Simulation summary

At the DFT (r2SCAN) level, Lu2Se3 (C2/c) shows a shortest interatomic distance involving Lu of 2.760 Å.